{"formula": "InGa2AlO6", "sg": "R3", "case": "-4.5% uniaxial strain along [1-100], other dimensions held", "xc": "PBE", "E(ε) − E(0) [meV per atom]": 24.98, "longitudinal stress in uniaxial tension (+) or compression (−) [GPa]": -17.21}
{"formula": "Sc₄CdPb", "sg": "No. 187", "case": "+1% uniaxial strain along [1-100]", "xc": "PET-MAD-S 1.6 (machine-learned potential)", "E(ε) − E(0) [meV per atom]": 0.530, "longitudinal stress in uniaxial tension (+) or compression (−) [GPa]": 0.778}
{"formula": "ZrWO5", "sg": "Pm", "case": "+2% biaxial strain in the (001) plane, other dimensions held", "xc": "PET-MAD-S 1.6 (machine-learned potential)", "E(ε) − E(0) [meV per atom]": 11.35, "average in-plane normal stress (+ tensile, − compressive) [GPa]": 6.455}
{"formula": "SnPtS₂Se₂", "sg": "No. 156", "case": "+2.4% uniaxial strain along [1-100]", "xc": "PBE+D3(BJ)", "E(ε) − E(0) [meV per atom]": 4.537, "longitudinal stress in uniaxial tension (+) or compression (−) [GPa]": 2.792}
{"formula": "InGaS2", "sg": "P-6m2", "case": "+4.5% biaxial strain in the (0001) plane", "xc": "r2SCAN+rVV10", "E(ε) − E(0) [meV per atom]": 32.49, "average in-plane normal stress (+ tensile, − compressive) [GPa]": 4.584}
{"formula": "Ge₂Bi₃SbTe₈", "case": "two-dimensional (2D) nanosheet, -3% biaxial strain in its plane", "xc": "MACE-MPA-0 (machine-learned potential)", "E(ε) − E(0) [meV per atom]": 11.90, "avg. in-plane σ2D (tension > 0) [N/m]": -2.829}
{"formula": "Mg₂CdHgTe₄", "sg": "No. 8", "case": "-1% biaxial strain in the (010) plane", "xc": "PET-OMat-S (machine-learned potential)", "E(ε) − E(0) [meV per atom]": 1.292, "average in-plane normal stress (+ tensile, − compressive) [GPa]": -0.575}
{"formula": "CoPt₂NiAl₄", "sg": "No. 38", "case": "+3% biaxial strain in the (001) plane", "xc": "PET-OMat-S (machine-learned potential)", "E(ε) − E(0) [meV per atom]": 16.91, "average in-plane normal stress (+ tensile, − compressive) [GPa]": 6.804}
{"formula": "zinc-blende BN", "case": "-1.5% uniaxial strain along [111]", "xc": "PBE+D4", "E(ε) − E(0) [meV per atom]": 4.316, "longitudinal stress in uniaxial tension (+) or compression (−) [GPa]": -15.45}
{"formula": "MgCd₂MnS₄", "sg": "No. 6", "case": "+1.8% shear strain between [100] and [001]", "xc": "MACE-MPA-0 (machine-learned potential)", "E(ε) − E(0) [meV per atom]": 0.328, "shear stress component [GPa]": 0.240}
{"formula": "InGa3Al2N6", "sg": "Cm", "case": "-1.5% biaxial strain in the (001) plane", "xc": "PET-OMat-S (machine-learned potential)", "E(ε) − E(0) [meV per atom]": 5.653, "average in-plane normal stress (+ tensile, − compressive) [GPa]": -5.070}
{"formula": "SiGeO4", "sg": "P21/c", "case": "+2.25% biaxial strain in the (001) plane", "xc": "rigid-ion Morse (force field)", "E(ε) − E(0) [meV per atom]": 11.56, "average in-plane normal stress (+ tensile, − compressive) [GPa]": 8.728}